According to r2SCAN+rVV10, SbB₂O₃F₃ (space group P1, #1) has a density of 3.88 g/cm³, an energy above competing phases of 5 meV/atom and a cohesive energy of 5.50 eV/atom.
According to r²SCAN, La₂TiAu₄O₂ (space group Cmce, #64) (spin polarisation off) has a density of 10.52 g/cm³, a cohesive energy of 5.16 eV/atom and a states at Fermi level of 0.589 per eV per atom.
At the r2SCAN+rVV10 level, Ru2InSb5 (space group Pc) shows a density of 8.43 g/cm³, an energy above competing phases of 58 meV/atom, a cohesive energy of 3.97 eV/atom and a states at Fermi level of 0.15 per eV per atom.
At the r²SCAN level, ThB (space group Cmcm, #63) shows a density of 9.75 g/cm³, an energy above competing phases of 74 meV/atom, a cohesive energy of 6.38 eV/atom and a states at Fermi level of 0.81 per eV per atom.
According to r2SCAN+rVV10, BiGaO₂ (space group P1, #1) has a density of 8.02 g/cm³, an energy above competing phases of 73 meV/atom, a cohesive energy of 4.38 eV/atom and a states at Fermi level of 0.00 per eV per atom.
At the r²SCAN level, SnSi₆ (space group P3̄m1, #164) shows a density of 3.19 g/cm³, an energy above competing phases of 47 meV/atom, a cohesive energy of 4.42 eV/atom and a states at Fermi level of 0.08 per eV per atom.
At the r2SCAN+rVV10 level, Sc₃TiMnP₅ (space group P3̄m1, #164) shows a density of 3.77 g/cm³, a cohesive energy of 5.24 eV/atom and a states at Fermi level of 0.256 per eV per atom.
At the r²SCAN level, LaY2GaO6 (space group P1) shows a density of 5.67 g/cm³, an energy above competing phases of 31 meV/atom and a cohesive energy of 6.60 eV/atom.
At the r2SCAN+rVV10 level, InSnSiN₃ (space group Pm, #6) shows a density of 4.59 g/cm³, an energy above competing phases of 134 meV/atom, a cohesive energy of 4.66 eV/atom and a states at Fermi level of 0.17 per eV per atom.
At the r²SCAN level, Ca₃LaMnBi₅ (space group P4/nmm, #129) shows a density of 6.92 g/cm³, an energy above competing phases of 130 meV/atom, a cohesive energy of 3.20 eV/atom and a states at Fermi level of 0.63 per eV per atom.
According to r2SCAN+rVV10, NpPd₂Sb (space group P2₁/c, #14) has a density of 11.32 g/cm³, an energy above competing phases of 48 meV/atom, a cohesive energy of 4.88 eV/atom and a states at Fermi level of 0.18 per eV per atom.
According to r2SCAN+rVV10, MgAuScSiS₄ (space group C2/m, #12) has a density of 3.62 g/cm³, an energy above competing phases of 219 meV/atom and a cohesive energy of 4.50 eV/atom.
At the r2SCAN+rVV10 level, Fe2Au5As3 (space group I4/mmm) shows a density of 12.65 g/cm³, an energy above competing phases of 273 meV/atom, a cohesive energy of 3.61 eV/atom and a states at Fermi level of 0.28 per eV per atom.
According to r²SCAN, silver niobate (AgNbO₃) (space group C2/c, #15) has a density of 5.24 g/cm³, an energy above competing phases of 117 meV/atom and a cohesive energy of 5.54 eV/atom. Experimentally, AgNbO3 (perovskite type) has a density of 6.782 g/cm³ (X-ray cell volume).
At the r2SCAN+rVV10 level, K₃BiCd₂O₆ (space group C2/m, #12) shows a density of 5.96 g/cm³, an energy above competing phases of -54 meV/atom and a cohesive energy of 3.58 eV/atom.
At the r²SCAN level, PtGaSi2 (space group Cmce) shows a density of 8.42 g/cm³, an energy above competing phases of 200 meV/atom, a cohesive energy of 4.69 eV/atom and a states at Fermi level of 0.28 per eV per atom.